DFT results

[DFT-PBE] Ga2AlP2As in P3m1, -3.6% biaxial strain in the (0001) plane: a = 3.805 angstrom, unit-cell parameter c = 19.67 angstrom, mass density = 4.083 g/cc, nearest-neighbor distance averaged over all atoms = 2.361 angstrom, shortest Al–neighbor distance in the first coordination shell = 2.350 angstrom, maximum distance from Al to its first-shell neighbors = 2.468 angstrom
[DFT-PBE] ZrTi2N3 in Immm, #71: a = 3.094 angstrom, cell parameter along the b axis = 4.392 angstrom, unit-cell parameter c = 9.292 angstrom, mass density = 6.022 g/cc, nearest-neighbor distance averaged over all atoms = 2.142 angstrom
[DFT-PBEsol] Na6AsPS4Se4 in P1, #1, under biaxial strain of -0.5% in the (001) plane: a = 7.055 angstrom, cell parameter along the b axis = 7.085 angstrom, unit-cell parameter c = 7.189 angstrom, mass density = 3.181 g/cc, nearest-neighbor distance averaged over all atoms = 2.446 angstrom, shortest S–neighbor distance in the first coordination shell = 2.055 angstrom
[DFT-PBEsol] Ir6TiSi2 in P-6, #174, under 9 GPa pressure: a = 6.281 angstrom, unit-cell parameter c = 3.624 angstrom, mass density = 16.86 g/cc, nearest-neighbor distance averaged over all atoms = 2.419 angstrom, avg. 1NN shell distance (Ir site) = 2.649 angstrom